Q: What does DFT (r2SCAN) give for Y_{Mg} (site 2 of 2) in rhombohedral Mg2Zn5O7 (R3m, no. 160) (1/6 substitution)?
A: The substitution energy is -0.18 eV.

Q: What does DFT (PBEsol) give for Se_{S} (site 4 of 4) in monoclinic Sb4AsPS4 (Cm, no. 8) (1/12 substitution)?
A: The substitution energy is 0.08 eV.

Task: estimate the MACE-MPA-0 (machine-learned potential) result for Sb_{Se} (site 2 of 3) in trigonal Ge5S7Se3 (P3m1, no. 156) (1/12 substitution) (remark: doubtful: it includes the strain energy of another functional's geometry).
Answer: substitution energy 0.35 eV

Task: estimate the PET-OMat-S (machine-learned potential) result for Au_{Pb} in clausthalite (PbSe) (1/16 substitution).
Answer: substitution energy 1.98 eV

Task: estimate the r2SCAN+rVV10 result for N_{O} in rutile RuO2 (1/16 substitution) (remark: doubtful: it includes the strain energy of another functional's geometry).
Answer: substitution energy 2.58 eV

Q: What does LAK give for S_{C} in rhombohedral HfZrCN (R3m, no. 160) (1/7 substitution) (remark: doubtful: it includes the strain energy of another functional's geometry)?
A: The substitution energy is 0.55 eV.

Q: What does DFT (PBE) give for Ni substituting for Co in fluorite-type CoSi2 (Fm-3m) (1 in 8) (remark: doubtful: it includes the strain energy of another functional's geometry)?
A: The substitution energy is -0.19 eV.

Q: What does PET-OMat-S (machine-learned potential) give for Ni_{Si} in orthorhombic TiSi (Cmmm, no. 65) (1/16 substitution)?
A: The substitution energy is -0.45 eV.